First-principles data

| Compound | Functional | Remark | Result |
|---|---|---|---|
| F-43m ZnS(110) contacted by Pm-3m PrMg(110) | r²SCAN+rVV10 with HSE06 band edges | this method failed a lab check: a barrier's change between two metals on one substrate; 4f levels left out | n-type SBH 1.00 eV; p-type SBH 2.40 eV |
| F-43m ZnSe(110) contacted by P6_3/mcm Zr5Ge3(10-10) | r²SCAN+rVV10 with HSE06 band edges | this method failed a lab check: a barrier's change between two metals on one substrate | n-type SBH 0.491 eV; p-type SBH 1.85 eV |
| monolayer GeSe on VS2 | r²SCAN+rVV10 with HSE06 band edges | this method failed a lab check: a barrier's change between two contacts, against spectra | n-type SBH 1.75 eV; p-type SBH 0.123 eV |
| TiS2–monolayer SnS2 interface | r²SCAN+rVV10 with HSE06 band edges | this method failed a lab check: a barrier's change between two contacts, against spectra | n-type SBH 0.846 eV; p-type SBH 1.62 eV |
| Pm-3m NbRh3(110) on P63/mmc InSe(0001) | r²SCAN+rVV10 with HSE06 band edges | this method failed a lab check: a barrier's change between two metals on one substrate | n-type SBH 0.544 eV; p-type SBH 0.578 eV |
| Fm-3m KH(100) contacted by Pa-3 PdSb2(100) | r²SCAN+rVV10 with HSE06 band edges | this method failed a lab check: a barrier's change between two metals on one substrate | n-type SBH 3.71 eV; p-type SBH 0.792 eV |
| Fm-3m SrO(100) contacted by Pm-3m TbHg(100), fit 2 | r²SCAN+rVV10 with HSE06 band edges | this method failed a lab check: a barrier's change between two metals on one substrate; 4f levels left out | n-type SBH 1.61 eV; p-type SBH 3.17 eV |
| Ni(001)/GeO2(110) (rutile type) interface | r²SCAN+rVV10 with HSE06 band edges | - | n-type SBH 1.25 eV |
| R-3c Ga2O3(0001) contacted by P-3m1 HfTe2(0001) | r²SCAN+rVV10 with HSE06 band edges | this method failed a lab check: a barrier's change between two metals on one substrate | n-type SBH 2.23 eV; p-type SBH 2.40 eV |
| I4/mmm In(101) on Fm-3m BaF2(111) | r²SCAN+rVV10 with HSE06 band edges | this method failed a lab check: a barrier's change between two metals on one substrate | n-type SBH 3.04 eV; p-type SBH 5.80 eV |
| Nb2CS2–monolayer PdSe2 interface | r²SCAN+rVV10 with HSE06 band edges | this method failed a lab check: a barrier's change between two contacts, against spectra | n-type SBH 1.73 eV; p-type SBH 0.511 eV |
| Fm-3m Co2MnSi(111) on Fm-3m CaF2(111) | r²SCAN+rVV10 with HSE06 band edges | this method failed a lab check: a barrier's change between two metals on one substrate | n-type SBH 2.66 eV; p-type SBH 6.83 eV |
| Pbcn BiVO4(010) contacted by I4/mmm In(001) | r²SCAN+rVV10 with HSE06 band edges | this method failed a lab check: a barrier's change between two metals on one substrate | n-type SBH 0.315 eV; p-type SBH 3.23 eV |
| P6_3mc ZnO(10-10) contacted by Fm-3m HfC(100) | r²SCAN+rVV10 with HSE06 band edges | this method failed a lab check: a barrier's change between two metals on one substrate | n-type SBH 0.0572 eV; p-type SBH 2.46 eV |
| Tb/ZnSe(001) interface | r²SCAN with HSE06 band edges | this method failed a lab check: a barrier's change between two contacts on one III–V crystal; this method failed a lab check: a barrier's change between two nitrides or other such compounds on Si or Ge; 4f levels left out | n-type SBH 0.468 eV; p-type SBH 1.82 eV |
| SrGe on Ge(001) | r²SCAN with HSE06 band edges | - | n-type SBH 0.496 eV; p-type SBH 0.156 eV |
| P6_3/mmc BN(0001) contacted by P6_3/mmc Ta4AlC3(0001) | r²SCAN+rVV10 with HSE06 band edges | this method failed a lab check: a barrier's change between two metals on one substrate | n-type SBH 2.41 eV; p-type SBH 3.10 eV |
| Al(100)–monolayer InSe interface | r²SCAN+rVV10 with HSE06 band edges | this method failed a lab check: a barrier's change between two contacts, against spectra | n-type SBH 0.357 eV; p-type SBH 2.06 eV |
| Ca/AlP(110) interface | r²SCAN with HSE06 band edges | this method failed a lab check: a barrier's change between two contacts on one III–V crystal; this method failed a lab check: a barrier's change between two nitrides or other such compounds on Si or Ge | n-type SBH 0.468 eV; p-type SBH 1.79 eV |
| Fm-3m SrTe(100) contacted by P2_1/c MoO2(010) | r²SCAN+rVV10 with HSE06 band edges | this method failed a lab check: a barrier's change between two metals on one substrate | n-type SBH 1.82 eV; p-type SBH 0.378 eV |
| P6_3mc GaN(11-20) contacted by Pm-3m ZrRu(110), fit 2 | r²SCAN+rVV10 with HSE06 band edges | this method failed a lab check: a barrier's change between two metals on one substrate | n-type SBH 1.02 eV; p-type SBH 2.18 eV |
| P2_1/m ZrS3(001) contacted by I4/mmm In(110) | r²SCAN+rVV10 with HSE06 band edges | this method failed a lab check: a barrier's change between two metals on one substrate | n-type SBH 0.490 eV; p-type SBH 1.48 eV |
| Pnma SrHfO3(001) contacted by Fm-3m Al(100), fit 4 | r²SCAN+rVV10 with HSE06 band edges | this method failed a lab check: a barrier's change between two metals on one substrate | n-type SBH 0.922 eV; p-type SBH 4.82 eV |
| R-3 BaSnF6(11-20) contacted by Pbcn Mo2C(101) | r²SCAN+rVV10 with HSE06 band edges | this method failed a lab check: a barrier's change between two metals on one substrate | n-type SBH 0.638 eV; p-type SBH 7.11 eV |
| I4/mmm Sr4As2O(001) contacted by I4/mmm In(110) | r²SCAN+rVV10 with HSE06 band edges | this method failed a lab check: a barrier's change between two metals on one substrate | n-type SBH 0.587 eV; p-type SBH 1.16 eV |
| I4/mmm In(110) on Fm-3m Li3Sb(111) | r²SCAN+rVV10 with HSE06 band edges | this method failed a lab check: a barrier's change between two metals on one substrate | n-type SBH 0.618 eV; p-type SBH 0.410 eV |
| Fm-3m Co(100) on P42/nmc ZrO2(001) | r²SCAN+rVV10 with HSE06 band edges | this method failed a lab check: a barrier's change between two metals on one substrate | n-type SBH 1.33 eV; p-type SBH 4.36 eV |
| TiS2–monolayer MoSSe (Se side down) interface | r²SCAN+rVV10 with HSE06 band edges | this method failed a lab check: a barrier's change between two contacts, against spectra | n-type SBH 1.77 eV; p-type SBH 0.180 eV |
| P-62m CaAgP(10-10) contacted by Fm-3m Pt(111) | r²SCAN+rVV10 with HSE06 band edges | this method failed a lab check: a barrier's change between two metals on one substrate | n-type SBH 0.0397 eV; p-type SBH 0.102 eV |
| Ta(110) on HfO2(001) (tetragonal zirconia structure) | r²SCAN+rVV10 with HSE06 band edges | - | n-type SBH 1.63 eV |
| Amm2 BaTiO3(010) contacted by Pm-3n V3Sn(110) | r²SCAN+rVV10 with HSE06 band edges | this method failed a lab check: a barrier's change between two metals on one substrate | n-type SBH 0.125 eV; p-type SBH 3.39 eV |
| Fm-3m MgO(100) contacted by P4/mmm MnPt(101), fit 2 | r²SCAN+rVV10 with HSE06 band edges | this method failed a lab check: a barrier's change between two metals on one substrate | n-type SBH 3.54 eV; p-type SBH 3.15 eV |